DFT results

formula & space group & case & functional & remark & result \\
\hline
Ge2 Nb1 Si2 W1 (010) & Cm & 9.8 Å film & PBEsol & - & work function Φ 4.60 eV \\
Al1 Ga1 In2 N4 (11-20) & P3m1 & 8.4 Å film & PBE & - & mean nearest-neighbour distance 1.955 Å; z$_{max}$ − z$_{min}$ of the slab's atomic positions 7.158 Å; separation of the closest pair of atoms 1.814 Å \\
Cd3 S2 Se1 (010) & Imm2 & 6.3 Å film & r2SCAN & - & computed band gap 1.92 eV \\
NaCl-type tin arsenide (001) & - & 8.6 Å film & PBEsol & doubtful & density of electronic states g(E) within roughly 0.2 eV on either side of the Fermi level 0.650 states/eV per atom \\